Calculated properties

Task: estimate the r2SCAN+rVV10 result for monoclinic C<sub>4</sub>H<sub>10</sub>Cl<sub>2</sub>N<sub>10</sub>Zn (C2/c, monoclinic) (under biaxial strain of +1.2% in the (001) plane).
Answer: calculated min. direct gap 4.694 eV

Task: estimate the HSE06 result for trigonal CoAg<sub>2</sub>CuSn<sub>4</sub> (P3m1, trigonal).
Answer: calculated energy band gap 0.0 eV

Q: What does r2SCAN+D3(BJ) give for triclinic C<sub>6</sub>H<sub>16</sub>O<sub>4</sub>P<sub>2</sub> (P-1, triclinic) (at 8 GPa) (remark: doubtful: the cell isn't fully relaxed)?
A: The harmonic mean of the directional hole effective masses is 1.440 mₑ.

Q: What does PBEsol give for monoclinic Ca<sub>4</sub>Al<sub>2</sub>Ge<sub>2</sub>AsP (Pm, monoclinic) (using the Sr<sub>4</sub>Al<sub>2</sub>Ge<sub>2</sub>AsP cell parameters)?
A: The onset of the high-absorption region (α ≥ 10/μm) is 0.944 eV, the reflectance (589 nm) is 47.85 %, the index of refraction at 589 nm is 4.029, the index of refraction at 193 nm is 1.032 and the imaginary refractive index (193 nm) is 1.919.